Calculated properties

At the r²SCAN level, K3NpO2F5 [I41/amd] shows an electron DOS effective mass of 29 m0, a conduction-band effective DOS at 300 K of 3.9e+21 per cm³, a gap to the next-higher conduction band in the same spin channel of 0.00 eV, an energy separation to the opposite-spin conduction band minimum of 0.18 eV, a DOS effective mass m*_DOS (holes) of 32 m0 and a 300 K effective density of valence-band states NV of 4.5e+21 per cm³. According to r²SCAN, Sr2ZnPN [P21/m] has a pressure derivative of the band gap of -13.5 meV/GPa, a calculated bandgap volume deformation potential αV of 0.79 eV and a bulk modulus −V(∂P/∂V) of 58.9 GPa. At the r2SCAN+rVV10 level, PtCrSe4 [C2/m] shows a formation energy from the elements of -0.53 eV/atom. According to r2SCAN+rVV10, strontium protactinium phosphide (Sr2PaP3) [C2/m] has a calculated lowest direct bandgap including spin-orbit interaction of 1.28 eV.